DFT results

O2 adsorbed on hydroxylated wurtzite ZnO(0001), with 5.6 bridging OH per nm², coverage 0.92 per nm², intact
functional: r2SCAN+rVV10
remark: the slab has an unscreened polarization field
net atoms-in-molecules (Bader) charge on the adsorbate: -0.07 e
shift in the local vacuum level above the surface upon adsorption: 0.02 eV
absolute value of the Hirshfeld magnetic moment on the adsorbate: 1.92 μB